NiP₄Si₃ (#121), (110) slab, Si₂P₂ termination above NiSiP₂, from the bulk band edges / HSE06 hybrid DFT / electron affinity χ: 4.21 eV
BeCdSi2P4 (I-4), Si on Be's site, in the growth that favours it most / r2SCAN with HSE06 band edges (remark: further charges may be stable) / defect formation energy at mid-gap: 0.67 eV
InPd₂Sr₂ (#15), neutral point defect v_Pd, Pd-rich conditions / r2SCAN meta-GGA / ΔEf without atomic relaxation: 1.65 eV / Δμ_tot: 0.0 μ_B
Ga₂PSb (#122), point defect v_P / r2SCAN with HSE06 band edges / ZPL of the conduction-band-to-defect transition (initial charge state +1): 0.92 eV / reorganization energy for electron capture by the q = +1 defect: 0.37 eV / mean phonon energy Eph for capture of an electron by the +1 charge state: 14 meV / S (Huang–Rhys, lower bound) for e⁻ capture at q = +1: 26.9 / classical activation energy for non-radiative electron capture by a centre of charge +1: 0.20 eV / free-to-bound emission peak (radiative electron capture, initial q = +1): 0.55 eV
calcite-type indium(III) borate, point defect Be_B / r2SCAN with HSE06 band edges (remark: further charges may be stable) / ZPL of the conduction-band-to-defect transition (initial charge state 0): 3.07 eV / reorganization energy for electron capture by the q = 0 defect: 1.12 eV / mean phonon energy Eph for capture of an electron by the 0 charge state: 70 meV / S (Huang–Rhys, lower bound) for e⁻ capture at q = 0: 16.0 / classical activation energy for non-radiative electron capture by a centre of charge 0: 0.85 eV / free-to-bound emission peak (radiative electron capture, initial q = 0): 1.95 eV
Cu₂MgS₂Se₂Si (#42), hole trapped by its own lattice distortion / r2SCAN meta-GGA (remark: no self-trapped carrier was found) / EST: 0.00 eV
AgMg2AlS4 (I-42m), (001) surface, ending in half a plane of Mg over 2 S, from the bulk band edges / HSE06 hybrid DFT / ionization potential (IP): 7.77 eV
CSi₇ (#215), neutral point defect v_C, C-rich conditions / r2SCAN meta-GGA / defect formation enthalpy ΔHf: 0.95 eV
4H-SiC (P63mc), O on C's site next to P on C's site / r2SCAN meta-GGA / (3+/+) charge transition level above the VBM: 0.87 eV
Cu3Au-type Ir₃V, (110) slab, 2 Ir termination above VIr / r2SCAN meta-GGA / workfunction: 4.64 eV
monoclinic rubidium tantalate, point defect Pm_Rb, site multiplicity 4, Wyckoff letter i, coordinates 0.34, 0, 0.26 / r2SCAN with HSE06 band edges (remark: further charges may be stable) / number of unpaired spins in the +2 charge state (4f electrons not counted): 0.00 / number of unpaired spins in the +1 charge state (4f electrons not counted): 1
monoclinic hafnium(IV) oxide, v_O-v_Hf complex / r2SCAN meta-GGA (remark: v_Hf–v_O(-4) may not be converged) / (3−/4−) charge transition level above the VBM: 4.87 eV
F₅GaMg (#20), point defect O_F, 4a site, fractional coordinates 0.66, 0, 0, growth limit where the defect forms most readily / r2SCAN with HSE06 band edges / defect formation energy at mid-gap: 1.81 eV
alpha-quartz silicon(IV) oxide, point defect H_O / r2SCAN with HSE06 band edges / number of unpaired electrons in the +1 charge state: 0.00 / number of unpaired electrons in the 0 charge state: 1 / number of unpaired electrons in the -1 charge state: 0.00
chalcopyrite-type zinc tin diphosphide, point defect v_Zn / r2SCAN with HSE06 band edges (remark: further charges may be stable) / ZPL energy for hole capture by the -1 charge state: 1.03 eV / Franck-Condon shift dFC for capture of a hole by a center of charge -1: 0.68 eV
ilmenite-type MgSnO3 (R-3), Li on Mg's site, in the growth that favours it most / r2SCAN with HSE06 band edges / defect formation energy at mid-gap: 1.18 eV
double perovskite Ca₂INaO₆, point defect v_Ca / HSE06 hybrid DFT / (3+/2+) charge transition level above the VBM: 0.14 eV / (3+/2+) charge transition level below the CBM: 4.75 eV / (2+/+) charge transition level above the VBM: 0.86 eV / (2+/+) charge transition level below the CBM: 4.03 eV
Ba₃GdInS₆ (#167), (05-54) slab, S termination above S and S / r2SCAN+rVV10 / surface formation energy: 0.77 J/m2
orthorhombic calcium titanium trioxide / r2SCAN meta-GGA / Ti–O nearest-neighbor distance: 1.95 Å / Ca–O nearest-neighbor distance: 2.34 Å
SrGa2O4 (P21), Mg on Ga's site, site 2a at 0.29 0.33 0.81 / r2SCAN with HSE06 band edges / emission FWHM at room temperature for electron capture in charge state 0: 0.68 eV
Mg₂SeTe (#8), point defect Mgᵢ, at the defect's most favorable μ limit / r2SCAN+rVV10 with HSE06 band edges (remark: further charges may be stable) / defect formation energy at mid-gap: 0.75 eV
Ca₂Ga₁.₂₈₆Al₀.₇₁₄O₅ (#46), substitutionally disordered alloy / HSE06 hybrid DFT / bandgap calculated with spin–orbit coupling (SOC): 4.51 eV / calculated bowing constant of the band gap: -0.14 eV
gallium mononitride, Fᵢ-O_N complex / HSE06 hybrid DFT / spin magnetic moment in the 0 charge state: 0 μ_B
HfZrO4 (Pc), Sr on Hf's site next to Ta on Hf's site, an ordered alloy / r2SCAN meta-GGA (remark: some electrons of Sr_Hf–Ta_Hf(-5) may be the host's own; Sr_Hf–Ta_Hf(-5) may not be converged) / metastable (4−/5−) charge transition level above the VBM: 4.52 eV